Computed values

We ran PBE on CsI2K (P-3m1) and found that its static relative permittivity is 6.1. When Sr2TiNbO6 (I4/m) (+2% biaxial strain in the (001) plane) is calculated with PBE, the atomic volume is 13.2 Å3/atom. When BaCaO6Ti2 (P4/mmm) is calculated with PBE (remark: doubtful), the hole conductivity effective mass (directional harmonic mean) is 1.232 m0. We ran GLLB-SC on a sheet of germanium monosulfide and found that its calculated minimum direct energy gap is 3.234 eV.